Simulation summary

Calculations on PoBiBr [P3m1] (under uniaxial strain of +1% in the [11-20] direction) with DFT (LDA) yield an electron effective mass of 0.11 m_e.
With BEEF-vdW, we obtain for CoPd5Si3 [I-4m2] a density of states within about 0.2 eV of the Fermi level of 0.410 states/eV per atom.
Calculations on LiLuNiGe [F-43m] with DFT-PBEsol yield a lattice constant a of 6.137 Å, a density of 9.001 g/cm³ and a mean distance to the nearest neighbour of 2.657 Å.
Calculations on Zn2HfSe4 [I-42m] with GW (G0W0 from HSE06) yield a theoretical smallest direct gap of 3.219 eV.
With PET-OMat-S (machine-learned potential), we obtain for ScPd2Sb [Immm] an elastic Debye temperature of 208.4 K.
With DFT-PBEsol, we obtain for Pt2Ga2Sn [P-3m1] a density of states within about 0.2 eV of the Fermi level of 0.267 states/eV per atom.
Calculations on Cs5CuAs2 [R-3m] with MACE-MPA-0 (machine-learned potential) yield a shear modulus (Hill average) of 4.76 GPa, a Young's modulus (Hill average) of 12.83 GPa, an elastic constant C11 of 26.68 GPa, an elastic constant C12 of 10.96 GPa, an elastic constant C13 of 4.14 GPa and an elastic constant C33 of 33.35 GPa.
With MACE-MPA-0 (machine-learned potential), we obtain for Ta6W5Co [Immm] (remark: without LO-TO splitting) a highest zone-center phonon of 192 cm-1.
Calculations on Ga5AlB2N8 [P3m1] with DFT-r2SCAN yield a theoretical band gap of 2.95 eV.
Calculations on In3S4 [Cmmm] (under uniaxial strain of -2% in the [010] direction) with BEEF-vdW (remark: doubtful) yield an energy relative to the unstrained cell of 2.553 meV/atom.
Calculations on Pt2Si [Fm-3m] with DFT-r2SCAN yield a theoretical band gap of 0.00 eV.
Calculations on C3Si [Pmma] (+4.5% biaxial strain in the (001) plane, other dimensions held) with DFT-HSE06 yield a theoretical band gap of 1.75 eV.
Calculations on Ti3Pd4 [I4/mmm] with PET-OMat-S (machine-learned potential) yield a lowest optical phonon at the zone centre (negative if imaginary) of 78.27 cm⁻¹.
Calculations on Ca3AlNSb2 [Immm] with MS1 yield a density of states within about 0.2 eV of the Fermi level of 0.123 states/eV per atom.
Calculations on MgZn4SeTe4 [R3m] with DFT-PBEsol yield a hole mass (harmonic mean over directions) of 0.218 m_e.
With GFN1-xTB (tight binding), we obtain for Pd7Al [I4/mmm] a volume of 15.4 Å³/atom.